Simulation summary

compound, symmetry, case, method, density of states within about 0.4 eV of the Fermi level [states/eV per atom]
Ge2Ru3Sc3Si, #189, "neutral vacancy on the Sc sublattice (VSc), 27-atom host supercell", PBEsol, 0.460